{"formula": "ThPt2Ge2", "sg": "I4/mmm, No. 139", "xc": "DFT-r2SCAN", "magnetic moment [μ_B/atom]": 0.00}
{"formula": "Ni3Sn4", "sg": "C2/m, No. 12", "xc": "DFT-r2SCAN", "magnetic moment [μ_B/atom]": 0.00}
{"formula": "Li3PS4", "sg": "P-43m, No. 215", "xc": "DFT-HSE06", "magnetic moment [μ_B/atom]": 0.00}
{"formula": "La2Rh7Ge3", "sg": "P-6m2, No. 187", "xc": "DFT-r2SCAN", "magnetic moment [μ_B/atom]": 0.00}
{"formula": "BeAl2S4", "sg": "Fd-3m, No. 227", "xc": "r²SCAN+rVV10", "magnetic moment [μ_B/atom]": 0.00}
{"formula": "Th2TeI2", "sg": "R-3m", "xc": "optB86b-vdW", "magnetic moment [μ_B/atom]": 0.00}
{"formula": "BAsO3", "sg": "P213, No. 198", "xc": "DFT-r2SCAN", "magnetic moment [μ_B/atom]": 0.00}
{"formula": "antifluorite K2PdCl6", "xc": "r²SCAN+rVV10", "magnetic moment [μ_B/atom]": 0.00}
{"formula": "TlBiPo2", "sg": "P63/mmc, No. 194", "xc": "r²SCAN+rVV10", "magnetic moment [μ_B/atom]": 0.00}
{"formula": "K3BiBr3Cl3", "sg": "Pc, No. 7", "xc": "r²SCAN+rVV10", "magnetic moment [μ_B/atom]": 0.00}
{"formula": "Co4Rh", "sg": "I4/m, No. 87", "xc": "DFT-r2SCAN", "magnetic moment [μ_B/atom]": 1.72}
{"formula": "rhombohedral perovskite HgTiO3", "sg": "R3c, No. 161", "xc": "DFT-PBE", "magnetic moment [μ_B/atom]": 0.00}
{"formula": "double perovskite Sr2SmNbO6", "xc": "DFT-r2SCAN", "remark": "4f moments left out", "magnetic moment [μ_B/atom]": 0.00}
{"formula": "Y8P3I8", "sg": "R-3m, No. 166", "xc": "DFT-PBE", "magnetic moment [μ_B/atom]": 0.00}
{"formula": "Ca2Fe2O5", "sg": "Pmm2, No. 25", "xc": "r²SCAN+U", "magnetic moment [μ_B/atom]": 0.00}
{"formula": "Zr(HPO3)2", "sg": "P-3", "xc": "r²SCAN+rVV10", "magnetic moment [μ_B/atom]": 0.00}
{"formula": "RbLuHfO4", "sg": "Pnma, No. 62", "xc": "HSEsol", "magnetic moment [μ_B/atom]": 0.00}
{"formula": "Ir2Pt7B", "sg": "P-6m2, No. 187", "xc": "DFT-r2SCAN", "magnetic moment [μ_B/atom]": 0.00}
{"formula": "NbGa5", "sg": "I4/mmm, No. 139", "xc": "DFT-PBE", "magnetic moment [μ_B/atom]": 0.00}
{"formula": "Na2CuBe3P3", "sg": "Cm, No. 8", "xc": "r²SCAN+rVV10", "magnetic moment [μ_B/atom]": 0.00}
{"formula": "BaBe2SiAs", "sg": "I4mm, No. 107", "xc": "DFT-PBE", "magnetic moment [μ_B/atom]": 0.00}
{"formula": "CsCoCl3", "sg": "P63/mmc", "xc": "r²SCAN+U", "magnetic moment [μ_B/atom]": 0.00}
{"formula": "Cu2TiI2Cl3", "sg": "Cmcm, No. 63", "xc": "r²SCAN+rVV10", "magnetic moment [μ_B/atom]": 0.00}
{"formula": "Ba2Zn3P2O2", "sg": "I4/mmm, No. 139", "xc": "r²SCAN+rVV10", "magnetic moment [μ_B/atom]": 0.00}